TiNbO4(OH) in Pnma | r2SCAN+rVV10 | free path beyond which half of the heat is carried at 300 K by the Boltzmann equation in r2SCAN: 15.4 nm | mean lattice thermal conductivity with one isotope of each element at 300 K by the Boltzmann equation in r2SCAN: 3.76 W/(m K) | share of the heat-carrying phonons' scattering that is by four-phonon collisions at 300 K by the Boltzmann equation in r2SCAN: 10.8 % | lattice thermal conductivity in its best direction at 300 K by the Boltzmann equation in r2SCAN: 6.95 W/(m K)